AuCsBr₄ (P2₁/c, #14) | r2SCAN+rVV10 | E<sub>form</sub>: -0.88 eV atom⁻¹